Simulation summary

the gas-phase dissociative ionization e⁻ + P(OMe)3 → P(OMe)2 + OCH3⁺ (rearranged) + 2 e⁻ | PBE0-D3(BJ)//ωB97X-D3(BJ) (remark: not checked against measurements) | thermochemical threshold energy at 0 K: 11.07 eV